Calculated properties

At the r2SCAN+D4 level, SrMg2P2O8 (P-3) shows a low-frequency dielectric constant of 7.3.

At the DFT (PBEsol) level, H6NaRuSc (F-43m) shows a low-frequency dielectric constant of 17.3.

According to r2SCAN+D3(BJ)-ATM, Br6F3La2Y (C2/m) has a low-frequency dielectric constant of 7.9.

Experiment gives SrCO3 (Pnma) a static permittivity of 8.85. According to DFT (PBEsol), SrCO3 (strontium carbonate) (Ama2) has a low-frequency dielectric constant of 8.1.

At the r2SCAN+D3(BJ) level, wolframite-type ScTaO4 (P2/c) (-2% uniaxial strain along [100]) shows a low-frequency dielectric constant of 21.7.

According to r2SCAN+D3(BJ)-ATM, Rb2PdF3Cl (Amm2) has a low-frequency dielectric constant of 4.8.

At the DFT (r2SCAN) level, BiGaInO6Sb (R3) (at 2 GPa) shows a low-frequency dielectric constant of 18.8.

At the DFT (PBEsol) level, O3SrZn2 (Immm) (remark: doubtful) shows a low-frequency dielectric constant of 25.9.

According to r2SCAN+D3(BJ), AsIrS (P2_13) (on the lattice of IrSbS) has a low-frequency dielectric constant of 18.4.

According to DFT (r2SCAN), InN3W (R3c) (on the lattice of YWN3) has a low-frequency dielectric constant of 47.1.

At the DFT (PBEsol) level, CaClNSr (R3m) shows a low-frequency dielectric constant of 14.6.

According to DFT (PBEsol), AgClSSr (P4/nmm) (-1.2% uniaxial strain along [001]) (remark: doubtful) has a low-frequency dielectric constant of 26.2.

According to DFT (r2SCAN), γ-YPS has a low-frequency dielectric constant of 9.2.

At the DFT (r2SCAN) level, SrNiSeO6 (P312) (at 4 GPa) shows a low-frequency dielectric constant of 9.9.

At the DFT (LDA) level, Ca3GeO5 (P-43m) shows a low-frequency dielectric constant of 11.0.

In experiments on unstrained ZnTiO3 (R-3), the static permittivity is 21 (ceramic, microwave frequency). According to DFT (PBEsol), LiNbO3-type zinc metatitanate (R3c) (-3% uniaxial strain along [0001]) has a low-frequency dielectric constant of 41.3.

At the DFT (PBEsol) level, AgCu2FrSe2 (C2/m) shows a low-frequency dielectric constant of 7.5.

At the DFT (PBEsol) level, O4SbSc (Cmmm) shows a low-frequency dielectric constant of 14.9.

According to DFT (r2SCAN), TlPF6 (thallous hexafluorophosphate) (R-3) has a low-frequency dielectric constant of 8.8.

According to DFT (r2SCAN), CsRbGa2S4 (C2) has a low-frequency dielectric constant of 8.7.

According to DFT (r2SCAN), GaO (gallium(II) oxide) (Imm2) (-0.5% uniaxial strain along [010]) has a low-frequency dielectric constant of 7.6.

At the DFT (PBEsol) level, BaS2Se4Sr5 (Cm) shows a low-frequency dielectric constant of 12.1.

According to DFT (PBEsol), CsO2Y (R-3m) has a low-frequency dielectric constant of 19.2.

At the DFT (LDA) level, Cs3RbTe2 (P-4m2) (at 0.5 GPa) shows a low-frequency dielectric constant of 5.8.

At the DFT (r2SCAN) level, Cs6Br5Cl (P-62m) shows a low-frequency dielectric constant of 5.3.

Experiment gives La2S3 (phase not stated) a static permittivity of 19.6 (at 1 kHz). At the DFT (PBEsol) level, La2S3 (Fddd) shows a low-frequency dielectric constant of 15.7.

According to DFT (PBEsol), CdLiO2Rb (C2/m) has a low-frequency dielectric constant of 9.7.

According to DFT (PBEsol), Al2Ba2MgO6 (R-3m) has a low-frequency dielectric constant of 17.6.

At the DFT (PBEsol) level, Al4CdMgO8 (F-43m) shows a low-frequency dielectric constant of 8.9.

According to DFT (r2SCAN), BaBr4Cl4Sr3 (I4mm) has a low-frequency dielectric constant of 7.8.

At the DFT (PBEsol) level, CdClIO2PbSr (Cm) shows a low-frequency dielectric constant of 15.4.

At the DFT (PBEsol) level, Au2CuFrSe2 (C2/m) (-2% uniaxial strain along [010]) shows a low-frequency dielectric constant of 8.8.